Computed values

1. Mg3Sc4Cu in P4/mmm: HSE06 atomic volume 21.9 A^3/atom